Calculated properties

r2SCAN+SOC run on Ga1 Ru2 Sc1 in Fm-3m, no. 225 finished: density of states within about 0.2 eV of the Fermi level = 1.097 states/eV per atom, mean Fermi velocity = 3.502 10⁵ m/s
HSE06 run on Ge2 Ir1 Mg4 Pd1 in P-6m2, no. 187 finished: density of states within about 0.2 eV of the Fermi level = 0.151 states/eV per atom
SCAN run on rutile vanadium dioxide in P42/mnm, no. 136, keeping the CrO2 lattice finished: density of states within about 0.2 eV of the Fermi level = 0.467 states/eV per atom, spin polarisation near the Fermi level = 100 %, largest spin moment on one atom = 1.104 μB
MS0 run on Hf4CF3 in Pm-3m finished: density of states within about 0.2 eV of the Fermi level = 0.523 states/eV per atom
PBEsol run on Ti6Ga2C in P4/mmm, -2% uniaxial strain along [001] finished: density of states within about 0.2 eV of the Fermi level = 1.044 states/eV per atom, energy relative to the unstrained cell = 2.766 meV/atom, uniaxial stress, positive in tension = -3.016 GPa
optB88-vdW run on Fe1 Nb3 Rh2 in P4/mmm, no. 123 finished: density of states within about 0.2 eV of the Fermi level = 1.026 states/eV per atom, spin polarisation near the Fermi level = -1.24 %, largest spin moment on one atom = 0.421 μB
optB88-vdW run on zinc silicon arsenide (ZnSiAs2) in R3m, no. 160, +2% biaxial strain parallel to (11-20) finished: density of states within about 0.2 eV of the Fermi level = 0.169 states/eV per atom, mean Fermi velocity = 4.090 10⁵ m/s, energy relative to the unstrained cell = 5.657 meV/atom, mean in-plane stress, positive in tension = 1.939 GPa
r2SCAN run on Ga2BiSbSe4Te2 in Cm finished: density of states within about 0.2 eV of the Fermi level = 0.032 states/eV per atom
HSE06 run on L12-ordered Au3Cu, [110]–[001] shear strain: +1.2% (remark: doubtful: the k-mesh, or the interpolation on it, may be too coarse) finished: density of states within about 0.2 eV of the Fermi level = 0.280 states/eV per atom, mean Fermi velocity = 9.782 10⁵ m/s
PBEsol run on Ca2 Mg3 Pd2 in C2/m, no. 12, +1% biaxial strain parallel to (001) finished: density of states within about 0.2 eV of the Fermi level = 0.510 states/eV per atom, energy relative to the unstrained cell = 1.054 meV/atom, mean in-plane stress, positive in tension = 0.713 GPa
BEEF-vdW run on As2 In4 N1 Sb1 in P3m1, no. 156 finished: density of states within about 0.2 eV of the Fermi level = 0.155 states/eV per atom
r2SCAN run on Al1 Sc1 Y1 Zn1 in F-43m, no. 216 finished: density of states within about 0.2 eV of the Fermi level = 0.555 states/eV per atom, mean Fermi velocity = 3.940 10⁵ m/s, Drude plasma energy (mean over directions) = 3.426 eV, resistivity times mean free path, ρλ (mean over directions) = 18.09 10⁻¹⁶ Ω m²
HSE06 run on Pb2 Si3 Sn5 in R3m, no. 160, keeping the Sn5Ge2Si3 lattice finished: density of states within about 0.2 eV of the Fermi level = 0.135 states/eV per atom
HSE06 run on Ge1 Nb1 Ni1 in F-43m, no. 216, keeping the NbNiSn lattice finished: density of states within about 0.2 eV of the Fermi level = 0.679 states/eV per atom, spin polarisation near the Fermi level = 25.59 %, largest spin moment on one atom = 0.196 μB
HSEsol run on C1 Ga1 Zr2 in R-3m, no. 166 finished: density of states within about 0.2 eV of the Fermi level = 0.271 states/eV per atom, mean Fermi velocity = 6.356 10⁵ m/s
vdW-DF-C09 run on Ge4 Ni2 Pd1 in R-3m, no. 166 finished: density of states within about 0.2 eV of the Fermi level = 0.351 states/eV per atom